Computed values

Calculations on the (11-20) face of Al2CuNi2 [R3m] (film thickness 9.3 Å) with DFT (LDA) yield a density of electronic states g(E) within roughly 0.2 eV on either side of the Fermi level of 0.595 states/eV per atom.

With r2SCAN+D3(BJ)-ATM, we obtain for the (010) face of N2OZr2 [C2/m] (film thickness 6.4 Å) a surface energy per unit area of 1.5 J/m^2.

Calculations on W2Mo [Cmmm] with DFT (PBEsol) yield a density of electronic states g(E) within roughly 0.4 eV on either side of the Fermi level of 0.522 states/eV per atom.

Calculations on a neutral Sn-on-As antisite in Ta4SnC2As [P-6m2] (32-atom cell) with DFT (PBEsol) yield a density of electronic states g(E) within roughly 0.4 eV on either side of the Fermi level of 0.396 states/eV per atom.

With DFT (r2SCAN), we obtain for a neutral N vacancy defect (3-fold site) in Hf3N2O3 [Cmc21] (simulation box of 32 atoms) a net spin magnetic moment per cell of 1 Bohr magnetons and a highest spin moment of any atom of 0.081 Bohr magnetons.

Calculations on the (110) face of CrH6K3 [Fm-3m] (film thickness 8.9 Å) with DFT (r2SCAN) yield an ionization potential (IP) of 4.0 eV.

With HLE16, we obtain for the (110) surface of HfS [I41md] (3.6 Å film) a workfunction of 3.7 eV.

Calculations on the (100) face of BeNaP [P4/nmm] (film thickness 7.5 Å) with WC yield an EA of 2.4 eV.

Calculations on Si substituting for Al (site 1 of 4) in Ag5Cu2Al7 [P-6m2] (3.57% Si) with DFT (r2SCAN) yield a unit-cell edge length a of 2.886 Å, a c of 30.19 Å, an avg. dopant–NN distance (12 neighbors) of 2.782 Å and a volumetric strain based on volume per atom of -0.042 %.

Calculations on La3O6ScY2 [C2/m] with DFT (PBEsol) yield a LaYO2–LaScO2 mixing energy (R-3m endmembers as reference) of 4.757 meV atom⁻¹.

With DFT (PBEsol), we obtain for the (100) face of CrV7 [I4/mmm] (film thickness 6.2 Å) a density of electronic states g(E) within roughly 0.2 eV on either side of the Fermi level of 1.484 states/eV per atom.

With HISS, we obtain for the (11-20) surface of SrCaNCl [R3m] (3.7 Å film) (remark: doubtful: it includes the strain energy of another functional's geometry) a surface energy per unit area of 0.6 J/m^2.